First-principles data

hexagonal Ca-Ag compound Ca₂Ag (#189) by GAM (remark: doubtful: it includes the strain energy of another functional's geometry) -> ΔHf -0.05 eV/atom
rhombohedral Rh-Al compound Rh₃Al₄ (#166) by MACE-MPA-0 (machine-learned potential) -> ΔHf -0.93 eV/atom
cubic Ag-Au-In-Sn compound Ag₃AuIn₄Sn₄ (#215) by MACE-MPA-0 (machine-learned potential) -> ΔHf -0.06 eV/atom
cubic Mn-Co-Al compound Mn₂CoAl (#216) by DFT-r2SCAN -> ΔHf -0.24 eV/atom
tetragonal tin mercury selenide (SnHg₃Se₄) (#121) by SCAN (remark: doubtful: it includes the strain energy of another functional's geometry) -> ΔHf -0.15 eV/atom
monoclinic cesium palladium platinum telluride (Cs₄PdPtTe₄) (#12) by PET-OMAD-S (machine-learned potential) -> ΔHf -0.80 eV/atom
orthorhombic Br2 O4 Pb1 Sn2 Te1 (#38) by DFT-PBEsol -> ΔHf -1.17 eV/atom
Zn2NI (Pnma) by DFT (LDA) (remark: doubtful: it includes the strain energy of another functional's geometry) -> ΔHf -0.49 eV/atom
BeZnSiGeAs4 (C2) by DFT-PBEsol -> ΔHf -0.15 eV/atom
trigonal potassium copper iridium hydride (K₂CuIrH₆) (#164) by DFT-PBEsol -> ΔHf -0.32 eV/atom
hexagonal Zr-Ir-Ga compound Zr₃IrGa₅ (#189) by DFT-r2SCAN -> ΔHf -0.75 eV/atom
hexagonal Co-Sn compound CoSn (#194) by DFT (LDA) (remark: doubtful: it includes the strain energy of another functional's geometry) -> ΔHf -0.10 eV/atom; vs observed: CoSn (P6/mmm): formation enthalpy -7 kcal/mol (298 K)